Computed values

hexagonal AlCo3 [P-6m2], (11-20) surface, film 7.7 angstroms in thickness / DFT-r2SCAN / net magnetic moment 1.25 μB/atom
MoCu5 [R32] / DFT-r2SCAN / net magnetic moment 0.24 μB/atom
tetragonal Fe9Se2S6 [I4/mmm] / SOGGA / net magnetic moment 0.50 μB/atom
tetragonal MnScSi [P4/nmm], (100) surface, film 7.5 angstroms in thickness / DFT-r2SCAN / net magnetic moment 0.99 μB/atom